Calculated properties

gas-phase dissociative ionization e⁻ + AlMe(vinyl) → Al(vinyl)⁺ + CH3 + 2 e⁻ by B2GP-PLYP-D3(BJ)//ωB97X-D3(BJ) (remark: not checked against measurements) → minimum energy thermochemically required for the reaction at 0 K 9.57 eV
negative-ion formation pathway B(SiH$_3$) + e⁻ → SiH$_3$⁻ + B in the gas phase by CCSD(T)//ωB97X-D3(BJ) (remark: not checked against measurements; a structure keeps a stray imaginary mode) → minimum energy thermochemically required for the reaction at 0 K 1.15 eV
gas-phase DEA reaction Ti(O)H + e⁻ → TiO⁻ + H by PBE0-D3(BJ)//ωB97X-D3(BJ) (remark: not checked against measurements) → minimum energy thermochemically required for the reaction at 0 K 1.34 eV
gas-phase electron–NbI$_2$ collision process yielding the NbI⁺ fragment ion, a neutral I atom and 2 free electrons by ωB97M-V//ωB97X-D3(BJ) (remark: not checked against measurements; includes a large, rough spin-orbit shift) → minimum energy thermochemically required for the reaction at 0 K 10.44 eV